Calculated properties

Experiment gives MgF2 (P42/mnm) a band gap of 12.0 eV. Within GGA-PBEsol, rutile magnesium fluoride in P4₂/mnm is found to have a calculated min. direct gap of 6.708 eV.
Within r²SCAN, monoclinic Zr₂HfGeO₈ in Cm is found to have an average distance from the Hf site to its 6 nearest neighbors of 2.080 Å.
Within GGA-PBE, rhombohedral HfCrNO in R3m is found to have a mean density of states in a window of roughly ±0.2 eV centred on E_F of 0.414 states/eV per atom, an average electron speed at the Fermi level of 2.564 10⁵ m/s, a spin polarization near the Fermi level of -95.60 % and a highest spin magnetic moment among all atomic sites of 0.966 μ_B.
Within GGA-PBE, LaYO3 in P3m1 is found to have a lattice parameter a of 3.812 Å, a cell parameter along the c axis of 6.047 Å, a crystal density of 6.018 g/cc and a ⟨d_NN⟩ of 2.333 Å.